Simulation summary

MgCdZnTe3 (No. 186), Se on the Te site (Se_Te) (next to 1 Cd and 3 Mg), 1 out of 18 by PET-OMAD-S+D3(BJ) (machine-learned potential) => substitution energy -0.74 eV
SnSi5C6 (No. 156) by GGA-PBEsol => formation energy 0.00 eV/atom